Computed values

The (1 0 0) surface plane of tetragonal Ir<sub>4</sub>Rh<sub>4</sub>Ni intermetallic (I4/mmm) (8.0 Å film) was studied in HSE, where its theoretical E<sub>g</sub> equals 0.00 eV.
Within PET-OMat-S (machine-learned potential), hexagonal Ti<sub>4</sub>InC<sub>2</sub>P (P-6m2) (remark: without LO-TO splitting) is found to have a top zone-centre optical mode of 590 cm⁻¹.